Simulation summary

[GGA-PBEsol] Ta6 cluster adsorbed on clean GaN(101̄0), before reaction with the surface (remark: the same calculation in r2SCAN+rVV10 missed its lab check; a larger cell may hold a lower, longer shape; rests on an intact structure that is metastable against reacting with the surface; the flat form isn't level): energy of the heaped or upright form less the flat-lying form = 0.54 eV